DFT results

* clean m-HfO₂(1̄11), reaction ZnEt2 → ZnEt* + Et* (dissociative adsorption), simulation box cross-sectional area: 1.31 nm2: r²SCAN+rVV10 length of the new zinc–oxygen bond in the reaction product 1.83 angstrom, length of the new carbon–hafnium bond in the reaction product 2.27 angstrom